Compound  Space group  Theory  Remark  Energy of mixing from Na2ZnSnS4 and Na2ZnSnSe4 in the I-42m structure [meV/atom]
Na₂ZnSnSeS₃  #8  AM05+U  doubtful: it includes the strain energy of another functional's geometry  2.526
Na2ZnSnSe3S  Cm  AM05+U  doubtful: it includes the strain energy of another functional's geometry  2.150
Na₂ZnSnSe₂S₂  #5  HSE  doubtful: it includes the strain energy of another functional's geometry  3.033